DFT results

| crystal | symmetry | system | method | remark | magnetic ions' share of the states at the poorer edge of that gap [%] |
|---|---|---|---|---|---|
| triclinic I1 K2 Ni1 O6 | P1 | double counting: following, kelvin: 600 | PBEsol+DMFT at 600 K | - | 46 |
| Suzuki-phase Na₆FeCl₈ | - | double counting: following, kelvin: 600 | PBEsol+DMFT at 600 K | - | 89 |
| rhombohedral Fe3 O8 Zn2 | R-3m | double counting: following, kelvin: 600 | PBEsol+DMFT at 600 K | - | 44 |
| tetragonal LiFeAs (lithium iron arsenide) | P4/nmm | kelvin: 600 | PBEsol+DMFT at 600 K | - | 0.0 |
| Cs3V2Br9 | P63/mmc | double counting: following, kelvin: 600 | PBEsol+DMFT at 600 K | - | 79 |
| Hg2MnBr6 | P-31m | - | PBEsol+DMFT at 600 K | - | 2 |
| rhombohedral Co1 La2 Li1 O6 | R-3 | double counting: following, kelvin: 600 | PBEsol+DMFT at 600 K | - | 50 |
| CdCl2-type nickel iodide | - | double counting: following, kelvin: 600 | PBEsol+DMFT at 600 K | - | 27 |
| CaFeO3 | P21/m | double counting: following, kelvin: 600 | PBEsol+DMFT at 600 K | - | 45 |
| monoclinic Co1 La2 O6 Tc1 | P2₁/c | double counting: following, kelvin: 600 | PBEsol+DMFT at 600 K | - | 39 |
| rhombohedral Li4 Mn3 O8 | R-3m | - | PBEsol+DMFT at 600 K | - | 66 |
| rhombohedral Mn1 O3 Tc1 | R-3 | double counting: following, kelvin: 600 | PBEsol+DMFT at 600 K | - | 64 |
| V2Br5Cl | Fdd2 | double counting: following, kelvin: 600 | PBEsol+DMFT at 600 K | - | 81 |
| tetragonal Cr1 Nb1 O6 V1 | P4₂nm | double counting: following, kelvin: 600 | PBEsol+DMFT at 600 K | - | 77 |
| layered perovskite Sr₂VO₄ | - | double counting: following, kelvin: 600 | PBEsol+DMFT at 600 K | - | 0.0 |
| rhombohedral Li3 Ni4 O8 | R-3 | double counting: following, kelvin: 600 | PBEsol+DMFT at 600 K | - | 0.0 |
| zircon-type yttrium chromate(V) | - | double counting: following, kelvin: 600 | PBEsol+DMFT at 600 K | - | 0.0 |
| monoclinic Br6 Mn1 Ru1 | C2 | double counting: following, kelvin: 600 | PBEsol+DMFT at 600 K | - | 72 |
| rhombohedral Bi3 Mn2 O14 Sb3 | R-3m | - | PBEsol+DMFT at 600 K | - | 2 |
| ramsdellite manganese dioxide | Pnma | double counting: following, kelvin: 600 | PBEsol+DMFT at 600 K | - | 58 |
| cubic Fe4 Mn1 O8 Zn1 | F-43m | - | PBEsol+DMFT at 600 K | - | 47 |
| tetragonal Ag2 Cl4 Mn1 | P-42m | - | PBEsol+DMFT at 600 K | - | 3 |
| SrRu2O6 | P-31m | double counting: following, kelvin: 600 | PBEsol+DMFT at 600 K | - | 0.0 |
| tetragonal Fe2 O3 Pr2 Se2 | I4/mmm | double counting: following, kelvin: 600 | PBEsol+DMFT at 600 K | 4f levels left out | 50 |